First-principles data

Cu4Sb (I4/m) / r²SCAN / bare Drude plasma energy: 6.95 eV / minimum unscreened ħω_p over polarizations: 6.65 eV / energy of the lowest plasmon mode: 15.99 eV / LSPR quality factor −ε′/ε″ (λ = 633 nm): 0.55 / total solar absorptance of an opaque surface: 30 % / visible transmittance T_vis at a film thickness of 10 nm: 23 %
VFeRuGa (F-43m) / r²SCAN / spectral reflectance R(λ) at 450 nm: 67 % / spectral reflectance R(λ) at 550 nm: 64 % / spectral reflectance R(λ) at 633 nm: 65 % / spectral reflectance R(λ) at 650 nm: 65 %
CaZnSnO4 (Imma) / r2SCAN+SOC / spin splitting of the valence band: 0.00 meV / k-linear spin-splitting coefficient of the valence band: 0.00 eV Å / SOC-induced conduction-band spin splitting: 0.00 meV / conduction-band spin-splitting constant α: 0.00 eV Å
CrFe4Co (P4/mmm) / r²SCAN / Cr-site Vzz: 3.41 ×10²¹ V/m² / asymmetry parameter η of the Cr EFG tensor: 0.00 / modulus of the chromium nuclear quadrupole coupling e²Qq/h: 12.4 MHz / highest pure quadrupole resonance frequency of chromium: 6.18 MHz / Co-site Vzz: -0.02 ×10²¹ V/m²